Relaxed structures from a DFT study of the recoil ejection of C from the surface of bare diamond(100), with symmetric dimers (2×1)

They can include metastable forms, forms that only their symmetry keeps from distorting, and reference structures, such as a clean host or a free molecule. Many lattices were held, and may come from another functional. Learned potentials proposed many of the starting structures, and made any amorphous part.

A slab (128 C and 16 H atoms), relaxed in r2SCAN with the first 64 atoms held:
144
Lattice="10.0616 0 0 0 10.0616 0 0 0 21" pbc="T T F"
H 0.001 0.067 2
H 2.516 0.067 2
H 5.032 0.066 2
H 7.547 0.067 2
H 0.001 2.549 2.038
H 2.516 2.549 2.038
H 5.032 2.549 2.038
H 7.547 2.549 2.038
H 0 5.096 2.001
H 2.516 5.096 2.001
H 5.031 5.096 2.001
H 7.546 5.096 2.001
H 0 7.579 2.038
H 2.516 7.579 2.038
H 5.031 7.579 2.038
H 7.546 7.579 2.038
C 0.001 0.481 3.013
C 2.516 0.481 3.013
C 5.032 0.481 3.013
C 7.547 0.481 3.013
C 0.001 2.103 3.038
C 2.516 2.103 3.038
C 5.032 2.103 3.038
C 7.547 2.103 3.038
C 0.001 5.511 3.013
C 2.516 5.511 3.014
C 5.031 5.511 3.014
C 7.547 5.511 3.014
C 0 7.133 3.038
C 2.516 7.133 3.038
C 5.031 7.133 3.038
C 7.547 7.133 3.038
C 1.258 0.115 3.818
C 3.774 0.115 3.818
C 6.289 0.115 3.818
C 8.805 0.115 3.818
C 1.258 5.146 3.818
C 3.774 5.146 3.818
C 6.289 5.146 3.818
C 8.804 5.146 3.818
C 1.258 2.451 3.853
C 3.774 2.451 3.853
C 6.289 2.451 3.853
C 8.805 2.451 3.853
C 1.258 7.481 3.852
C 3.774 7.481 3.853
C 6.289 7.481 3.853
C 8.804 7.481 3.853
C 1.258 3.819 4.641
C 3.774 3.819 4.641
C 6.289 3.819 4.641
C 8.804 3.819 4.641
C 1.258 8.85 4.641
C 3.774 8.85 4.641
C 6.289 8.85 4.641
C 8.804 8.85 4.641
C 1.258 1.255 4.829
C 3.774 1.255 4.829
C 6.289 1.255 4.829
C 8.805 1.255 4.829
C 1.258 6.286 4.829
C 3.774 6.286 4.83
C 6.289 6.286 4.83
C 8.804 6.286 4.83
C 0.001 3.821 5.566
C 2.516 3.821 5.566
C 5.031 3.821 5.566
C 7.547 3.821 5.566
C 0.001 8.852 5.565
C 2.516 8.852 5.565
C 5.031 8.852 5.565
C 7.547 8.852 5.565
C 0.001 1.257 5.682
C 2.516 1.257 5.681
C 5.031 1.257 5.682
C 7.547 1.257 5.682
C 0 6.288 5.682
C 2.516 6.288 5.682
C 5.031 6.288 5.682
C 7.547 6.288 5.682
C 0.001 2.564 6.439
C 2.516 2.564 6.439
C 5.031 2.564 6.439
C 7.547 2.564 6.439
C 0.001 7.595 6.439
C 2.516 7.595 6.439
C 5.031 7.595 6.439
C 7.547 7.595 6.439
C 0.001 0.014 6.601
C 2.516 0.014 6.601
C 5.031 0.014 6.601
C 7.547 0.014 6.601
C 0.001 5.045 6.602
C 2.516 5.045 6.602
C 5.031 5.045 6.602
C 7.547 5.045 6.602
C 1.258 2.566 7.276
C 3.774 2.566 7.276
C 6.289 2.566 7.276
C 8.804 2.566 7.276
C 1.258 7.597 7.276
C 3.774 7.597 7.276
C 6.289 7.597 7.276
C 8.804 7.597 7.276
C 1.258 0.014 7.544
C 3.774 0.014 7.544
C 6.289 0.014 7.544
C 8.804 0.014 7.544
C 1.258 5.044 7.545
C 3.773 5.044 7.545
C 6.289 5.044 7.545
C 8.804 5.044 7.545
C 1.258 1.376 8.33
C 3.774 1.376 8.33
C 6.289 1.377 8.33
C 8.804 1.376 8.33
C 1.258 6.407 8.33
C 3.774 6.407 8.33
C 6.289 6.407 8.33
C 8.804 6.407 8.33
C 1.258 3.708 8.355
C 3.774 3.708 8.355
C 6.289 3.708 8.355
C 8.804 3.708 8.355
C 1.258 8.739 8.355
C 3.774 8.739 8.355
C 6.289 8.739 8.355
C 8.804 8.739 8.355
C 0.001 1.848 9.013
C 2.516 1.848 9.013
C 5.031 1.848 9.014
C 7.547 1.848 9.013
C 0.001 3.224 9.029
C 2.516 3.224 9.029
C 5.031 3.224 9.029
C 7.547 3.224 9.029
C 0.001 6.879 9.013
C 2.516 6.879 9.013
C 5.031 6.88 9.013
C 7.547 6.879 9.013
C 0.001 8.255 9.029
C 2.516 8.255 9.029
C 5.031 8.255 9.029
C 7.547 8.255 9.029
